Within DFT-r2SCAN, an O atom (bonded to 1 In and 3 Zn; 3.41 Å from the defect) at interstitial H (charge -1; as H on metal; nearest metals Zn at 1.6 Å, Zn at 1.7 Å, Ga at 2.7 Å, In at 2.9 Å and In at 3.3 Å) in a-InGaZnO4 cooled at a rate of 3 × 10¹² K/s (remark: such values missed their lab check; a learned potential made the glass; usually not the lowest form at this charge) is found to have a ¹⁷O QCC (C_Q) of -3.21 MHz and an EFG asymmetry parameter η of 0.50.